Computed values

When the reaction GeH4(g) → GeH3* + H* (dissociative adsorption) at the two atoms of one dimer (bare Ge and bare Ge) on clean Ge(001)-2×1 (2.56 nm² cell) is calculated with r2SCAN+rVV10, the ΔZPE‡ (transition state minus adsorbed state) is -0.05 eV, the ZPE correction to the apparent activation barrier, measured from the separated reactants is -0.03 eV, the zero-point correction to E_ads before reaction is 0.02 eV and the zero-point energy correction to the reaction energy from the separated reactants to the product is 0.03 eV.
We ran r2SCAN+rVV10 on the ligand transfer F* + Si(CH3)4 → CH3* + SiF(CH3)3, which hands CH3 to a top Ga atom (originally bonded to 5 F) on 5-coordinated surface site of GaF3 (01-12) (2.01 nm² cell) and found that its zero-point energy correction to the activation barrier, relative to the adsorbed state is -0.02 eV, its zero-point vibrational energy correction to the TS energy, with separated reactants as the zero of energy is 0.00 eV, its ΔZPE of adsorption before reaction is 0.02 eV and its ΔZPE of reaction (separated reactants → separated products) is 0.00 eV.
When the etch step (*Si)SiH2F → *SiF + SiH2(g) (SiH2 leaving) on Si(111), with one H on each top Si atom (1.15 nm² cell) is calculated with r2SCAN+rVV10 (remark: the saddle covers only part of the step), the ZPVE correction to the reaction barrier is -0.08 eV.
When the etch step *MoI2 + *I → MoI3(g) (the Mo is an adatom, and takes I from the terrace) on I-covered Mo(110) (3.6 I atoms per nm² on the terrace) (1.12 nm² cell) is calculated with r2SCAN+rVV10 (remark: another form of the site takes a further ligand with no barrier), the ZPVE correction to the reaction barrier is 0.00 eV.